According to DFT-r2SCAN, an O atom (bonded to 1 In, 1 Ga and 1 Zn at 1.84 to 2.08 Å) in low-density a-InGaZnO₄ (ρ = 4.75 g/cm³) (pristine, quenched model 7) (remark: such values missed their lab check; a learned potential made the glass) has a NQCC C_Q for ¹⁷O of 5.55 MHz and a quadrupolar asymmetry parameter η_Q of 0.73.